First-principles data

Within r2SCAN+rVV10, a nonpolar o-phase (Pbcn) ZrO₂ (101) film with 3 layers of metal ions and vacuum on both sides (pristine surface, indexed using lattice parameters 5.0, 5.6 and 5.2 Å) (remark: not checked against measurements; the Pbcn crystal isn't quite a minimum; the film left that phase as it relaxed, and what it became depends on the search) is found to have a mean bond length of O bound to 2 cations (at the face with the lower vacuum level) of 2.09 Å, a mean Bader charge of O bound to 2 cations (at the face with the lower vacuum level) of -1.33 e, a mean bond length of O bound to 3 cations (at the face with the lower vacuum level) of 2.13 Å and a mean Bader charge of O bound to 3 cations (at the face with the lower vacuum level) of -1.32 e. a free-standing (010) film of 6 cation layers cut from monoclinic (P21/c) Hf0.5Zr0.5O2 (Hf and Zr in alternate planes, at +3% biaxial strain, bare) was studied in r2SCAN+rVV10 (remark: not checked against measurements), where its mean bond length of O bound to 2 cations (at the face with the higher vacuum level) equals 2.00 Å, its mean Bader charge of O bound to 2 cations (at the face with the higher vacuum level) equals -1.24 e, its mean bond length of O bound to 3 cations (at the face with the higher vacuum level) equals 2.16 Å, its mean Bader charge of O bound to 3 cations (at the face with the higher vacuum level) equals -1.37 e, its mean bond length of O bound to 4 cations (at the face with the higher vacuum level) equals 2.27 Å and its mean Bader charge of O bound to 4 cations (at the face with the higher vacuum level) equals -1.39 e. a self-standing TiO₂(001) film of 5 cationic layers derived from the bulk brookite structure (pristine surface, indexed using lattice parameters 9.2, 5.4 and 5.1 Å) was studied in r2SCAN+rVV10 (remark: not checked against measurements), where its mean bond length of O bound to 2 cations (at the surface) equals 1.83 Å and its mean Bader charge of O bound to 2 cations (at the surface) equals -1.13 e. Within r2SCAN+rVV10, a substrate-free HfO₂ film 5 cation layers thick, cut parallel to the (101) plane of the monoclinic P21/c crystal (no adsorbates) (remark: not checked against measurements) is found to have a mean bond length of O bound to 2 cations (at the face with the higher vacuum level) of 1.98 Å, a mean Bader charge of O bound to 2 cations (at the face with the higher vacuum level) of -1.26 e, a mean bond length of O bound to 3 cations (at the face with the higher vacuum level) of 2.09 Å, a mean Bader charge of O bound to 3 cations (at the face with the higher vacuum level) of -1.30 e, a mean bond length of O bound to 4 cations (at the face with the higher vacuum level) of 2.19 Å and a mean Bader charge of O bound to 4 cations (at the face with the higher vacuum level) of -1.37 e. Within r2SCAN+rVV10, a (001)-cut slab of alpha-PbO₂-type GeO₂ (Pbcn) with 10 cationic layers and vacuum on both sides (pristine surface, indexed using lattice parameters 4.3, 5.3 and 4.8 Å) (remark: not checked against measurements) is found to have a mean bond length of O bound to 2 cations (at the surface) of 1.80 Å and a mean Bader charge of O bound to 2 cations (at the surface) of -1.22 e. Within r2SCAN+rVV10, a free-standing rutile (P42/mnm) SnO₂(001) slab with 16 cation layers (no adsorbates) (remark: not checked against measurements) is found to have a mean bond length of O bound to 2 cations (at the surface) of 2.04 Å and a mean Bader charge of O bound to 2 cations (at the surface) of -1.17 e.